Computed values

## Zr-Nb-Ir compound Zr₂NbIr in No. 40
PET-OMAD-S (machine-learned potential) results
mean atomic volume: 18.3 A^3/atom

## cesium lead hydride Cs₂PbH₄ in No. 139
vdW-DF2 results
remark: without LO-TO splitting
maximum zone-center phonon frequency (no LO-TO splitting): 832 1/cm

## yttrium scandium oxide YScO₃ in No. 74
r²SCAN+D3(BJ)-ATM results
mean atomic volume: 12.4 A^3/atom

## sodium potassium palladium carbide NaKPdC₂ in No. 156
DFT (LDA) results
mean atomic volume: 20.0 A^3/atom

## manganese silicide Mn₃Si in No. 223
DFT (PBEsol) results
lowest optical phonon frequency at Γ (imaginary shown as negative): 171.6 1/cm

## Zr2GaP in R-3m
DFT (PBEsol) results
calculated band gap: 0.00 eV

## MoSi2-type PdTi₂ in No. 139, -1.5% [100] uniaxial strain
DFT (LDA) results
lowest optical phonon frequency at Γ (imaginary shown as negative): 160.3 1/cm

## Ta-W compound TaW₄ in No. 166
DFT (r2SCAN) results
mean atomic volume: 16.2 A^3/atom

## SrMg2TeO6 in R-3, at 5 GPa
DFT (LDA) results
calculated lowest direct band-gap energy E_dir: 3.828 eV

## CuGa₂LiS₂Se₂ in No. 5, biaxially strained by +1.2% in the (010) plane
hybrid DFT (HSE06) results
lowest optical phonon frequency at Γ (imaginary shown as negative): 74.06 1/cm

## barium strontium manganese oxide Ba₂SrMn₂O₈ in No. 166
PBEsol+U results
total magnetic moment per atom: 0.31 μ_B/atom

## Mo-Zn compound MoZn₆ in No. 225
PBEsol+DMFT results
max. long-lived d moment (PM state): 0.379 μ_B
maximum short-time (τ = 0) d-shell moment: 1.714 μ_B
mass enhancement m*/m: 1.241

## barium strontium beryllium arsenide BaSrBeAs₂ in No. 36
LC-ωPBE results
calculated band gap: 5.10 eV

## kesterite-type Cu₂GeS₄Zn, biaxially strained by +3% in the (100) plane
DFT (r2SCAN) results
lowest optical phonon frequency at Γ (imaginary shown as negative): 81.18 1/cm

## yttrium scandium aluminum nitride Y₂Sc₂AlN₅ in No. 71
HLE16 results
remark: doubtful
effective mass of electrons: 0.39 m_0

## KNa2Au3SbP in R3m, -1.6% biaxial strain in the (0001) plane
hybrid DFT (HSE06) results
calculated band gap: 0.53 eV